Within hybrid DFT (HSE06), Gd4TiO4Se4 (space group C2/m, monoclinic) is found to have a clamped-ion dielectric permittivity ε(∞) of 6.62, an optical index n of 2.57, a n_max − n_min of 0.570, an electronic zero-frequency reflectivity R(0) of 0.194 and an optical polarizability of 39.9 Å³ per formula unit.